DFT results

Task: estimate the r2SCAN ΔSCF on r2SCAN+rVV10 geometries result for an S atom (in COS; bonded to C) of reacted COS (inserted into a surface Si-Si bond) on dimerized Si(100) (2×1) fully covered by OH/H pairs, one per dimer, with the OH groups in line along one side of the row (θ = 0.85 nm⁻²) (remark: not checked against measurements; the surface is metastable, as it has a lower form; other products may be lower).
Answer: initial-state part of the S 2p3/2 shift (relative to S bonded to C in gaseous COS) -1.46 eV